Calculated properties

Q: What does GGA-PBEsol give for the band of the antisymmetric Si-O stretch of O bonded to two Si (one mode per cell) at the reacting site after the step O-H* + SiH2I2 → O-SiH2I* + HI on amorphous SiO2 with 4.1 OH/nm² (computational cell 1.5 nm² in area) (remark: not checked against measurements; one small patch, and a learned potential made the glass; the product may have lower forms; rough, from few k-points)?
A: The infrared intensity (per cell, summed over both in-plane directions) is 510 km/mol.

Q: What does r2SCAN+rVV10 give for the band of the rock of AsH2 bonded to Si (mixed with the bend of SiH bonded to three Si; one mode per cell) at the reacting site after the step AsH3(g) → AsH2* + H* (at two bonded surface atoms (bare Si and bare Si)) on Si(110) covered with hydrogen except at the reacting site (computational cell 1.3 nm² in area) (remark: not checked against measurements; this method's intensities are noisy on Si and Ge, and weak ones by twofold or more; the product may have lower forms)?
A: The infrared intensity (per cell, field normal to the surface) is 0.0 km/mol.